Calculated properties

r²SCAN+SOC gives VCr2AlB4 (Pmmm) a density of states within about 0.4 eV of the Fermi energy of 0.362 states/eV per atom.
MACE-MPA-0 (machine-learned potential) predicts that a neutral magnesium monovacancy (VMg) in Mg2YAg (Cmcm) (32-atom cell, μi = μi(pure element)) has an E_form of 1.40 eV.